Calculated properties

DFT (r2SCAN) run on zinc-blende Si₀.₅Ge₀.₅, defect pair of a phosphorus-on-silicon substitution and a silicon vacancy (PSi–VSi), atomically ordered alloy, net magnetization 0 μB/cell (q = +1), 1 μB/cell (q = 0) (remark: the same atoms are lower as another defect; the spin is unsure; this method missed its lab check) finished: transition level ε(+/0) measured from the VBM = 0.03 eV, transition level ε(+/0) measured down from the CBM = 0.75 eV
HSE06 on r2SCAN geometries run on extra Rh atom in PSG with P:Si = 1:8, ensemble mean over amorphous models, lowest-energy site in each (remark: not checked against measurements; the glass is a bond-switching model; inside a band) finished: transition level ε(3+/2+) measured from the VBM = -0.40 eV
DD-RSH-CAM run on ordered In₀.₁₂₅Al₀.₈₇₅N (space group Cm), interstitial chlorine atom (Clᵢ), chemically ordered alloy (remark: a lower state may be missing; not converged with the cell's size; this method missed its lab check) finished: transition level ε(+/-) measured from the VBM = 3.74 eV, transition level ε(+/-) measured down from the CBM = 1.48 eV
DFT (r2SCAN) run on diamond cubic Si (space group Fd3̄m), defect pair of a selenium substitutional and an interstitial nickel atom (Se_Si–Niᵢ), μ_tot(q = +1) = 1 μB, μ_tot(q = 0) = 0 μB (remark: this method missed its lab check) finished: transition level ε(+/0) measured from the VBM = 0.47 eV, transition level ε(+/0) measured down from the CBM = 0.30 eV
hybrid DFT (HSE06) run on zinc-blende ZnSe, zinc vacancy (VZn), μ_tot(q = +1) = 1 μB, μ_tot(q = 0) = 0 μB (remark: the same atoms are lower as another defect) finished: transition level ε(+/0) measured from the VBM = 0.07 eV, transition level ε(+/0) measured down from the CBM = 2.36 eV
r2SCAN+rVV10 with HSE06 band edges + a hydrogenic model with r2SCAN's band mass run on wurtzite CdSe (space group P63mc), interstitial Li (remark: a lower state may be missing; spin-orbit coupling matters here, and is left out) finished: transition level ε(+/0) measured from the VBM = 1.57 eV, transition level ε(+/0) measured down from the CBM = 0.02 eV
DD-r2SCAN run on monoclinic HfO₂ (space group P2₁/c), defect pair of a scandium-on-hafnium substitution and an yttrium-on-hafnium substitution (ScHf–YHf), ground-state structure at each charge state q (remark: the pair may not be bound; its two charges lie on unlike sites or axes; not checked against measurements) finished: transition level ε(0/2-) measured from the VBM = 1.52 eV, pressure coefficient of ε(0/-2) − E_V = 3 meV/GPa, linear pressure coefficient of E_CBM − ε(0/-2) = 5 meV/GPa
DD-r2SCAN run on wurtzite GaN, defect pair of a calcium-on-gallium substitution and a silicon-on-gallium substitution (CaGa–SiGa), μ_tot(q = +1) = 1 μB, μ_tot(q = 0) = 0 μB finished: transition level ε(+/0) measured from the VBM = 0.51 eV, transition level ε(+/0) measured down from the CBM = 3.18 eV
DD-PBE0 on r2SCAN geometries run on an extra Mo atom in amorphous GeSe, mean over cells' lowest sites (remark: not checked against measurements; a learned potential made the glass; charge or spin leaves the guest in some cells; an electronic state is unsure; inside a band) finished: transition level ε(5+/4+) measured from the VBM = -0.09 eV
DD-r2SCAN run on α-Al2O3 (space group R-3c), C on Al's site next to a vacancy of O, net spin 0 μB at charge +3 and 1 μB at charge +2, in a metastable form at charge +2 (remark: it has rearranged away from the named sites; one charge is never the lowest (negative U); an unsure charge correction) finished: transition level ε(3+/2+) measured from the VBM = 5.10 eV, transition level ε(3+/2+) measured down from the CBM = 5.05 eV
DFT (r2SCAN) run on 3C-SiC (space group F4̄3m), cobalt-on-silicon substitution (CoSi), net magnetization 1 μB (q = 0), 2 μB (q = -1), metastable geometry for q = -1 (remark: this method missed its lab check) finished: transition level ε(0/-) measured from the VBM = 1.34 eV, transition level ε(0/-) measured down from the CBM = 0.38 eV
hybrid DFT (HSE06) run on zinc-blende ZnS (space group F-43m), F on S's site (remark: the host's gap may be too narrow; this method missed its lab check) finished: transition level ε(+/-) measured from the VBM = 2.64 eV, transition level ε(+/-) measured down from the CBM = 0.74 eV
hybrid DFT (HSE06) run on H adatom defect in free-standing monolayer MoS₂ (2H phase) (remark: a charge is only barely stable; such values missed their lab check) finished: transition level ε(0/-) measured from the VBM = 2.13 eV, transition level ε(0/-) measured down from the CBM = 0.09 eV, vacuum-referenced (0/-1) charge transition level = -4.25 eV
hybrid DFT (HSE06) run on diamond-cubic Ge (space group Fd-3m), Al on Ge's site next to S on Ge's site, net spin 1 μB at charge 0 and 0 μB at charge -1 (remark: it has rearranged away from the named sites) finished: transition level ε(0/-) measured from the VBM = 0.61 eV, transition level ε(0/-) measured down from the CBM = 0.18 eV
HISS run on anatase TiO2 (space group I41/amd), Bi on Ti's site, net spin 1 μB at charge 0 and 0 μB at charge -1 (remark: one charge is never the lowest (negative U); this method missed its lab check) finished: transition level ε(0/-) measured from the VBM = 2.91 eV, transition level ε(0/-) measured down from the CBM = 1.55 eV
DD-RSH-CAM run on trigonal YOF, strontium-on-yttrium substitution (SrY) (remark: the host's gap may be too wide; this method missed its lab check) finished: transition level ε(2+/+) measured from the VBM = 1.96 eV, transition level ε(2+/+) measured down from the CBM = 6.56 eV, transition level ε(+/-) measured from the VBM = 2.58 eV, transition level ε(+/-) measured down from the CBM = 5.95 eV
DFT (r2SCAN) run on wurtzite ZnO (space group P6₃mc), defect pair of a tin-on-zinc substitution and an interstitial hydrogen atom (Sn_Zn–Hᵢ), μ_tot(q = +2) = 1 μB, μ_tot(q = +1) = 0 μB (remark: one charge is never the lowest (negative U); the pair isn't bound at some charges; this method missed its lab check) finished: transition level ε(2+/+) measured from the VBM = 0.06 eV, transition level ε(2+/+) measured down from the CBM = 1.20 eV
G0W0 from r2SCAN + r2SCAN relaxation energies run on MgAl2O4 spinel (space group Fd-3m), Pb on Mg's site (remark: spin-orbit coupling matters here, and is left out; the host's gap may be too narrow; not converged with the cell's size; not checked against measurements) finished: transition level ε(2+/+) measured from the VBM = 3.20 eV, transition level ε(+/0) measured from the VBM = 3.96 eV
rev-vdW-DF2 run on free-standing 2H-WSe₂ monolayer with Lu at the W site (remark: such values missed their lab check) finished: transition level ε(+/0) measured from the VBM = -0.19 eV, transition level ε(+/0) measured down from the CBM = 1.79 eV, vacuum-referenced (+1/0) charge transition level = -5.50 eV, transition level ε(0/-) measured from the VBM = 0.64 eV, transition level ε(0/-) measured down from the CBM = 0.96 eV, vacuum-referenced (0/-1) charge transition level = -4.67 eV
DD-r2SCAN run on monoclinic Ga₂O₃, defect pair of a gallium vacancy and an interstitial hydrogen atom (V_Ga–Hᵢ), Ga site with O coordination number 4 and average bond distance 1.84 Å, supercell moment 1 μB for charge -1, 0 μB for charge -2, metastable atomic arrangement for charge -1 finished: transition level ε(-/2-) measured from the VBM = 2.33 eV, transition level ε(-/2-) measured down from the CBM = 3.21 eV
HISS run on ZB GaAs, defect pair of a tin-on-gallium substitution and a gallium vacancy (SnGa–VGa), μ_tot(q = -1) = 1 μB, μ_tot(q = -2) = 0 μB (remark: this method missed its lab check) finished: transition level ε(-/2-) measured from the VBM = 0.70 eV, transition level ε(-/2-) measured down from the CBM = 1.02 eV
hybrid DFT (HSE06) run on C (space group Fd3̄m), defect pair of a beryllium substitutional and an oxygen substitutional (BeC–OC), ground-state structure at each charge state q finished: transition level ε(0/-) measured from the VBM = 2.32 eV, pressure coefficient of ε(0/-1) − E_V = 9 meV/GPa, linear pressure coefficient of E_CBM − ε(0/-1) = -4 meV/GPa
r2SCAN with HSE06 band edges run on ordered Ga₀.₇₅Al₀.₂₅P (space group P4̄3m), arsenic-on-aluminum substitution (AsAl), chemically ordered alloy (remark: a charge may not be stable) finished: transition level ε(0/-) measured from the VBM = 2.27 eV, transition level ε(0/-) measured down from the CBM = 0.02 eV
hybrid DFT (HSE06) run on β-Si₃N₄, defect pair of an oxygen-on-nitrogen substitution and a nitrogen vacancy (ON–VN), 3-fold Si-coordinated N site (mean distance 1.73 Å) and 3-fold Si-coordinated N site (mean distance 1.74 Å), total magnetic moment 0 μB for q = 0 and 1 μB for q = -1, metastable configuration for q = -1 finished: transition level ε(0/-) measured from the VBM = 4.52 eV, transition level ε(0/-) measured down from the CBM = 1.25 eV